## tetragonal HfLu₂Au (P4/mmm, no. 123)
DFT (PBEsol) results
elastic constant C13: 70.31 GPa
elastic constant C33: 125.9 GPa
elastic constant C44: 60.37 GPa
Poisson's ratio (Hill average): 0.286
longitudinal speed of sound in a polycrystal: 3.296 km/s
transverse speed of sound in a polycrystal: 1.805 km/s

## rhombohedral Y₂NS (R3m, no. 160)
DFT (PBEsol) results
elastic constant C13: 69.38 GPa
elastic constant C33: 264.2 GPa
elastic constant C44: 86.66 GPa
Drude plasma energy (mean over directions): 3.370 eV
Drude plasma energy (in the basal plane): 3.938 eV
Drude plasma energy (along c): 1.748 eV